First-principles data

| Formula | Symmetry | Case | Functional | Remark | Result |
|---|---|---|---|---|---|
| ZrB₂ | #191 | C at a vacancy trap on the Zr sublattice, C-B coordination number 3, off-lattice host B, incl. vacancy formation, μ_C from diamond, μ_Zr from the pure element | RPBE on rescaled r²SCAN geometries | not checked against measurements | energy of solution ΔE_sol (ZPE not included) 8.19 eV |
| added Ag atom in a-La₂Si₂O₇ | - | charge state 0, averaged over the lowest-energy site in each cell | DD-PBE0 on r²SCAN geometries | not checked against measurements; a learned potential made the glass; the glass settled further in some cells | solution energy relative to an isolated Ag atom 0.28 eV |
| Ti₂CN | #141 | point defect Liᵢ, chemically ordered alloy | DFT-r2SCAN | not checked against measurements | dissolution energy of Li, referenced to bulk Li 4.05 eV |
| TiB₂ | #191 | point defect Ptᵢ | PBEsol on r²SCAN geometries | not checked against measurements; may not be converged with the cell's size; it pushes an atom of B off its site | dissolution energy of Pt, referenced to bulk Pt 9.67 eV |
| Ta₅N₆ | #193 | point defect Cd_{Ta}, most stable of the symmetry-inequivalent sites | RPBE on r²SCAN geometries | not checked against measurements | defect formation energy of dissolved Cd, chemical potentials fixed by bulk Cd and bulk Ta 3.25 eV |
| AlTi₂N | #194 | point defect Ge_{Ti} | optB86b-vdW on r²SCAN geometries | not checked against measurements | defect formation energy of dissolved Ge, chemical potentials fixed by bulk Ge and bulk Ti 3.58 eV |
| Hf | #194 | point defect Sn_{Hf} | PBEsol on r²SCAN geometries | not checked against measurements | dissolution energy of Sn, referenced to bulk Sn -0.92 eV |
| VSi₂ | #180 | B at a vacancy trap on the Si sublattice, B uptake from B₂H₆ with H₂ evolution, at a site bordered by 5 Si and 5 V, counting the cost of creating the vacancy by moving one Si to its elemental phase | RPBE on rescaled r²SCAN geometries | not checked against measurements | energy of solution ΔE_sol (ZPE not included) 1.42 eV; dissolution energy with r2SCAN zero-point correction 1.05 eV |